Formula	Symmetry	System	Theory	Result
PdCoN₃	R3c	-	r2SCAN	density of states within about 0.2 eV of the Fermi energy 0.490 states/eV per atom
NiCo₃Fe₃	I4mm	ε_biax = +2.4% in the (110) plane, all other strains zero	PBEsol	density of states within about 0.2 eV of the Fermi energy 0.947 states/eV per atom; spin polarization around the Fermi energy -53.77 %; largest single-site spin moment (m_max) 2.601 Bohr magnetons; strain-induced change in total energy 16.29 meV/atom; avg. in-plane stress (+ = tension) 9.526 GPa